First-principles data

compound, system, theory, remark, result
"WSi2 film grown by thermal ALD from sequential WF6 and Si3H8 exposures, in that order, on Si-terminated tetragonal-phase WSi2(112)", "doses: 10 Pa for 2 s then 100 Pa for 10 s, with 5 s purges", a mean-field microkinetic model on optB88-vdW//rev-vdW-DF2 (worse than guessing on published processes), "this model missed its lab check; some by-products' volatility is assumed; saturation is unsure, as dense layers rebuild the surface; self-limited growth; the amount may depend on the film's assumed reach", net Si growth per cycle (400 °C) 26 atoms/nm²; net W growth per cycle (400 °C) 13 atoms/nm²
"thermal ALD of TiSi2 on Si-terminated C54-TiSi2(111) from Ti(CH3)2Cp2, then SiH4", "doses: 10 Pa for 2 s then 100 Pa for 10 s, with 5 s purges", a mean-field microkinetic model on r2SCAN+rVV10//rev-vdW-DF2 (worse than guessing on published processes), "this model missed its lab check; the model has no sink for the precursor's carbon, so any that stays limits growth; saturation is unsure, as dense layers rebuild the surface; no growth of TiSi2, with solid SiC favoured; that may be false, as this functional puts deposition too far uphill", net Si growth per cycle (400 °C) 0.00 atoms/nm²; net Ti growth per cycle (400 °C) 0.00 atoms/nm²